Simulation summary

Ca5Zn4Ge (P4/mmm) by DFT-LDA => calculated band gap 0.0 eV
Nb3WMo2(001) surface (Imma), 6.8 Å thick film by hybrid DFT (HSE06) => calculated band gap 0.0 eV
BaSrPd2P2 (P-3m1), arsenic substitutional on phosphorus (As_P), 1 out of 8 by DFT (PBEsol) => substitution energy 0.2 eV
AsNbO4 (Pc), neutral O vacancy (site 2 of 4), 24-atom cell, from the pure elements by DFT-LDA (remark: doubtful: it includes the strain energy of another functional's geometry) => formation energy 5.0 eV